Simulation summary

Formula & Method & Remark & 0 K thermochemical limit for the reaction [eV] \\
\hline
gas-phase ion-pair formation e⁻ + Ge(OMe)3 → Ge(OMe)2⁻ + OCH3⁺ (rearranged) + e⁻ & CCSD(T)//ωB97X-D3(BJ) & not checked against measurements & 8.49 \\